Simulation summary

WC predicts that cubic InNi4BaO7 [F-43m] (parallel spin alignment) has a largest local magnetic moment (spin contribution) of 1.552 μB.

PBEsol predicts that tetragonal NbTiSb [I4/mmm] has a volume per atom of 19.0 Å³ per atom.

LDA gives orthorhombic MgLi2I4 [Cmmm] (remark: doubtful) a direction-averaged hole mass mh (harmonic mean) of 0.584 m_e.

vdW-DF2 gives trigonal Mo2WS2Te4 [P3m1] a volume per atom of 26.6 Å³ per atom.

HSEsol predicts that LiCd2GaS4 [I-4] (+1.5% biaxial strain in the (001) plane) has a calculated electronic band gap of 2.78 eV.

r2SCAN+rVV10 predicts that monoclinic Ge2H12B2N2 [P2_1/c] (under 1 GPa pressure) has a calculated Eg^dir of 3.988 eV.

r2SCAN gives trigonal Ga6NP5 [P3m1] ((0001) in-plane biaxial strain of -1%) a volume per atom of 18.5 Å³ per atom.

MS0 predicts that tetragonal Al7NSb6 [I-4m2] has a calculated Eg^dir of 0.768 eV.

HSE06 predicts that rhombohedral Al3NO7 [R3m] has a calculated Eg^dir of 4.505 eV.

HISS gives monoclinic Cu5Ag3 [Cm] (lattice parameters set to Ag3Al5 values) a calculated electronic band gap of 0.00 eV.

DD-RSH-CAM predicts that orthorhombic TiZrRb4As4 [I222] (lattice parameters set to Rb4ZrTiSb4 values) has a calculated Eg^dir of 1.506 eV.

LDA predicts that tetragonal AlGaIr2Mn2Ti2 [P-4m2] has a single-crystal elastic constant C13 of 182.1 GPa, a single-crystal elastic constant C33 of 354.5 GPa, a single-crystal elastic constant C44 of 131.1 GPa, a largest local magnetic moment (spin contribution) of 0.957 μB, a magnetocrystalline anisotropy per atom (positive favours an easy axis over an easy plane) of 0.001 meV atom⁻¹ and a uniaxial magnetocrystalline anisotropy constant Ku (positive for easy axis) of 0.017 MJ/m³.

PBEsol predicts that monoclinic Pt2SnSeS2 [C2/m] has a unit-cell edge length a of 13.25 Å, a cell length b of 7.117 Å, a unit-cell edge length c of 5.088 Å, a ρ of 9.042 g/cm^3, an average nearest-neighbor distance of 2.452 Å and a conventional unit cell angle β of 93.28 °.

BEEF-vdW predicts that trigonal Ga2Co3Mn [P-3m1] (uniaxial strain ε = +2.4% along [1-100]) has a density of states within about 0.4 eV of the Fermi energy of 0.659 states/eV per atom, a spin polarization near the Fermi level of 28.84 % and a largest local magnetic moment (spin contribution) of 2.977 μB.

r2SCAN gives monoclinic NbAs2 [C2/m] (C2 starting geometry) a Debye temperature from elastic constants of 453.2 K.

HSE06 gives Ir3Co4 [R3m] (remark: doubtful: it includes the strain energy of another functional's geometry) a formation energy of -0.04 eV atom⁻¹.